DFT results

Crystal, Symmetry, Method, Average volume per atom [Å³ per atom]
La2Hf2O7, "C2/m, monoclinic", HSE06 hybrid DFT, 17.9